[HSE06 hybrid DFT] α-quartz SiO2, pair made of a Mg substitutional on Si and a N substitutional on O, most favourable atomic arrangement for each defect charge (remark: the supercell may bias an open shell's anisotropy; not checked against measurements): strain derivative of the defect formation energy, dE_f/dε, for biaxial tension in the (001) plane, q = +2, E_F at the VBM = -59 meV/%, rate of change of the formation energy with uniaxial-stress tensile strain along [100], q = +2, Fermi energy at the valence band edge, lowest value over orientations = -49 meV/%, upper limit over orientations of the formation energy vs. tensile strain slope, uniaxial stress along [100], charge +2, Fermi energy at the valence band edge = -1 meV/%